DFT results

amorphous In-Ga-Zn-O (In:Ga:Zn = 3:1:1), O atom (bonded to 2 In and 1 Ga at 1.90 to 2.11 Å), melt-quench model no. 8, without defects | r²SCAN with semicore states (remark: such values missed their lab check; a learned potential made the glass) | NQCC C_Q for ¹⁷O 4.98 MHz
low-density amorphous structure of InGaZnO₄ at 4.75 grams per cubic centimetre, O atom (bonded to 2 In, 1 Ga and 1 Zn; 3.10 Å from the defect) at an O vacancy with one H 4.1 Å away (charge +1; as H on metal; the missing O was bonded to 2 Ga and 1 Zn; the metals nearest to the vacant site are Zn at 2.0 Å, Ga at 2.5 Å, Ga at 3.3 Å, In at 3.6 Å and In at 3.7 Å) | HSE06 on r²SCAN geometries (remark: such values missed their lab check; a learned potential made the glass; includes a lasting rearrangement of the glass; the sign means little, as η is near 1) | NQCC C_Q for ¹⁷O 3.48 MHz
amorphous indium-zinc oxide (2:1 In:Zn), O atom (bonded to 3 In and 1 Zn; 2.58 Å from the defect) at interstitial H (charge -1; as a hydroxyl; nearest metals Zn at 2.1 Å, Zn at 2.4 Å, In at 2.7 Å, In at 2.8 Å and In at 2.9 Å) | r2SCAN (remark: such values missed their lab check; a learned potential made the glass; it may ionize in a larger cell; metals trap two of the electrons, and in HSE06 such forms are almost never as stable as charge +1) | NQCC C_Q for ¹⁷O 1.30 MHz | asymmetry ηQ of the quadrupole coupling tensor 0.75
amorphous gallium-zinc oxide (5:1 Ga:Zn), O atom (bonded to 3 Ga; 2.90 Å from the defect) at interstitial H (charge -1; as a hydroxyl; nearest metals Zn at 2.3 Å, Ga at 2.3 Å, Ga at 2.4 Å, Ga at 2.7 Å and Ga at 3.0 Å) | HSE06 on r²SCAN geometries (remark: such values missed their lab check; a learned potential made the glass; metals trap two of the electrons; includes a lasting rearrangement of the glass) | NQCC C_Q for ¹⁷O 6.18 MHz